First-principles data

Within PET-OMAD-S+D3(BJ) (machine-learned potential), sphalerite ZnTe (uniaxial [111] strain of +3%, laterally clamped) is found to have a strain energy of 7.160 meV per atom and a uniaxial normal stress (compression negative) of 2.774 GPa.
Within r²SCAN, Si₂GeSn in Fmm2 (uniaxial [010] strain of -1.5%, laterally clamped) is found to have a strain energy of 2.004 meV per atom and a uniaxial normal stress (compression negative) of -1.577 GPa.
α-GaN (-1.5% biaxial strain parallel to (0001)) was studied in GFN1-xTB (tight binding), where its strain energy equals 4.026 meV per atom and its average in-plane stress (σ_xx + σ_yy)/2 (tensile > 0) equals -3.369 GPa.
ZnMgO₂ in R3̄m (+1.5% biaxial strain parallel to (112̄0)) was studied in PET-OMAD-S (machine-learned potential), where its strain energy equals 4.373 meV per atom and its average in-plane stress (σ_xx + σ_yy)/2 (tensile > 0) equals 4.811 GPa.
graphite (C) in P6₃/mmc (+1% biaxial strain parallel to (0001)) was studied in DFT-LDA, where its strain energy equals 6.631 meV per atom and its average in-plane stress (σ_xx + σ_yy)/2 (tensile > 0) equals 12.38 GPa.
zinc-blende InP in F-43m (-1.5% uniaxial strain along [111], other dimensions held) was studied in Vashishta (force field), where its strain energy equals 2.188 meV per atom and its uniaxial normal stress (compression negative) equals -1.857 GPa.
AlBP2 in P3m1 (+3% uniaxial strain along [1-100], other dimensions held) was studied in DFT-LDA, where its strain energy equals 8.637 meV per atom and its uniaxial normal stress (compression negative) equals 5.817 GPa.
Within r²SCAN, zinc-blende AlAs in F4̄3m (-0.75% biaxial strain parallel to (001)) is found to have a strain energy of 1.002 meV per atom and an average in-plane stress (σ_xx + σ_yy)/2 (tensile > 0) of -0.926 GPa.
Cu in Fm-3m (-0.8% biaxial strain in the (001) plane) was studied in GFN1-xTB (tight binding), where its strain energy equals 0.195 meV per atom and its average in-plane stress (σ_xx + σ_yy)/2 (tensile > 0) equals -0.347 GPa.
wurtzite AlN (uniaxial strain ε = -0.75% along [112̄0]) was studied in MEAM (force field), where its strain energy equals 0.352 meV per atom and its uniaxial normal stress (compression negative) equals -1.476 GPa.
GaScYN₃ in P3m1 (-1.5% biaxial strain parallel to (0001)) was studied in PET-MAD-S 1.6 (machine-learned potential), where its strain energy equals 7.505 meV per atom and its average in-plane stress (σ_xx + σ_yy)/2 (tensile > 0) equals -7.020 GPa.
Within PET-OMAD-S (machine-learned potential), D022 TaAl3 in I4/mmm (-2.4% biaxial strain in the (110) plane) is found to have a strain energy of 17.77 meV per atom and an average in-plane stress (σ_xx + σ_yy)/2 (tensile > 0) of -8.067 GPa.